Cu$_{2}$GeTe$_{3}$ [Imm2, #44] by r²SCAN -> magnetization M 0.00 μB/atom
Ca2CrF6 [Pmma] by r2SCAN+U -> cell volume per atom 13.9 Å³/atom
H$_{4}$NaO$_{8}$Si$_{2}$Y [P2$_{1}$, #4] by r2SCAN+rVV10 -> calculated direct band gap 6.33 eV
N$_{4}$S$_{2}$U$_{3}$Zr [P$\bar{3}$m1, #164] by r²SCAN (remark: the magnetic order is undecided) -> maximum local magnetic moment 1.51 Bohr magnetons, μ$_{0M}$ 0.00 T, magnitude of the spin polarisation of the Fermi-level density of states 0.0 %, E(lowest non-FM order) − E(FM) -2 meV per magnetic atom